compound; case; functional; remark; Al-C distance in the transition state (breaking bond) [Å]; magnitude of the transition state's imaginary frequency (rigid slab) [cm-1]; net Bader charge on the adsorbate in the transition state [e]; zero-point correction to the forward barrier [eV]
Al(CH2CHCH2)I2* dissociation into AlI2* and CH2CHCH2* on the Al/Ir-terminated IrAl(110) surface; -; rev-vdW-DF2; -; 3.97; 52; 0.50; -0.01
Al(CH3CH(CH2)CH3)(CH2CHCH2)* → Al(CH2CHCH2)* + CH3CH(CH2)CH3* over the Al/Co-terminated CoAl (110) surface; -; rev-vdW-DF2; -; 2.59; 97; -0.20; -0.12
Al(CH3)I* dissociation to AlI* + CH3* on Al3Ti(110)-Al; -; rev-vdW-DF2; -; 2.57; 83; -0.87; -0.02
reaction AlH2(Cp)* → AlH2* + (Cp)* on Al/Rh-terminated RhAl(110); -; rev-vdW-DF2; -; 2.58; 129; 0.37; -0.02
reaction Al(Me-amd)(C2H5)* → Al(Me-amd)* + C2H5* on Al-terminated θ-CuAl2(001); Me-amd: N,N'-dimethylacetamidinate; rev-vdW-DF2; -; 2.20; 72; -1.42; -0.04
Al(CH3)3Cl(ads) → Al(CH3)2Cl(ads) + CH3(ads) on Co(0001); -; rev-vdW-DF2; a reactant or product has no intact minimum; 2.69; 7; -0.19; 0.03
the reaction Al(acac)(CH3)* → Al(acac)* + CH3* on Rh(211); acac: acetylacetonate; rev-vdW-DF2; -; 2.78; 79; 0.65; -0.05
Al(CH3)Cl* dissociation into AlCl* and CH3* on the Al/Sc-terminated Al3Sc(111) surface; -; rev-vdW-DF2; -; 2.57; 111; -1.00; -0.03
reaction Al(CH3CH(CH2)CH3)3I* → Al(CH3CH(CH2)CH3)2I* + CH3CH(CH2)CH3* on Al-terminated γ-TiAl(110); -; rev-vdW-DF2; -; 2.92; 25; -0.85; 0.02
the reaction Al(CH3)3Cl* → Al(CH3)2Cl* + CH3* on Al-terminated Al3Ta(110); -; rev-vdW-DF2; an earlier saddle may be higher; 3.38; 48; -0.83; 0.00
reaction Al(acac)(CH3)* → Al(acac)* + CH3* on Al-terminated RuAl(100); acac: acetylacetonate; rev-vdW-DF2; -; 3.85; 236; -2.21; -0.06